DFT results

At the HISS level, Hf2Ti2BiSb in I4mm shows a calculated band gap of 0.00 eV. According to HSE06, the (100) facet of BeCd3S4 in I-42m (11.2 Å thick) has a calculated band gap of 1.72 eV. At the HSE06 level, a (010) film of Co5Pt6Cu (film thickness ca. 11 Å, Miller indices {110} in the underlying tetragonal lattice, Fe substitution at the outermost Co positions) shows a calculated band gap of 0.00 eV. According to HSE06, the (010) facet of YAu6Al in C2/m (4.3 Å thick) has a calculated band gap of 0.00 eV. At the HSE06 level, Fe4As4TeSe3 in P1 shows a calculated band gap of 1.75 eV. At the HSE06 level, the (10-10) facet of Zr3C2N in P-3m1 (5.7 Å thick) shows a calculated band gap of 0.00 eV. At the HSE06 level, the (110) surface of SrMg2Au in Cmcm (4.1 Å film) shows a calculated band gap of 0.00 eV. At the LDA level, the (11-20) facet of TiAuAl in P63/mmc (4.4 Å thick) shows a calculated band gap of 0.00 eV. At the HSEsol level, LaHS2 in P21/m shows a calculated band gap of 3.14 eV. At the r2SCAN level, RbBe4As3 in C2/m shows a calculated band gap of 0.80 eV. According to PBEsol, the (110) facet of Ba2Ag in I4/mmm (11.5 Å thick) has a calculated band gap of 0.00 eV. At the HISS level, a (010) film of Fe2P2O7 (ferrous pyrophosphate) (around 12 angstroms thick, outermost iron swapped out for chromium) shows a calculated band gap of 4.35 eV. At the HSE06 level, the (001) facet of NiGaO3 in R-3 (8.8 Å thick) shows a calculated band gap of 1.89 eV. At the HSE06 level, the (010) surface of TlCdSb in Pnma (9.9 Å film) shows a calculated band gap of 0.78 eV. At the HSE06 level, the (001) surface of Ba5Sb4 in Cmce (9.0 Å film) shows a calculated band gap of 1.52 eV. At the PBEsol level, the (10-10) facet of FeCo5 in P-3m1 (6.8 Å thick) shows a calculated band gap of 0.00 eV. At the HSE06 level, a (100) film of NbMo2Al8 (about 14 Å thick (on the ordered crystal's own axes), with Cu for the outermost Al) shows a calculated band gap of 0.00 eV. At the PBEsol level, Zn4N2HF in F222 (remark: doubtful: it relaxed to a cell whose proportions differ from the given one's by over 8%) shows a calculated band gap of 1.49 eV. At the HSE06 level, V7Ir in Im-3m shows a calculated band gap of 0.00 eV. At the r2SCAN level, a (110) film of TiVCoAl (with a thickness of about 8 Å) shows a calculated band gap of 0.00 eV. According to optB86b-vdW, the (101) surface of NiBi4 in P4/nbm (9.0 Å film) has a calculated band gap of 0.00 eV. At the HISS level, the (11-20) surface of MgCd2ZnSe4 in P3m1 (10.5 Å film) shows a calculated band gap of 3.01 eV. At the r2SCANh level, BiSbSe4 in P-1 shows a calculated band gap of 1.27 eV. At the revTPSS level, the (110) surface of ZrRuIrAl in F-43m (4.4 Å film) shows a calculated band gap of 0.00 eV. At the mBEEF level, Mg2Hf2Ti in I4/mmm shows a calculated band gap of 0.00 eV. At the HSE06 level, the (100) facet of Co3Ni in I4/mmm (3.5 Å thick) shows a calculated band gap of 0.00 eV. At the MN15-L level, Ta3Ir2PdGaAl2 in Amm2 shows a calculated band gap of 0.00 eV. According to PBEsol, YBiC3N6 in R3c has a calculated band gap of 2.96 eV. At the r2SCAN level, Hf5Rh4Zn in P4/mmm shows a calculated band gap of 0.00 eV. According to WC, BaAg2Al2 in P4/nmm has a calculated band gap of 0.00 eV. At the r2SCAN+D3(BJ) level, Zr5SSe9 in Cm shows a calculated band gap of 0.61 eV. At the HSE06 level, the (110) facet of Rb2TeO2F4 in C2/m (10.4 Å thick) shows a calculated band gap of 5.28 eV.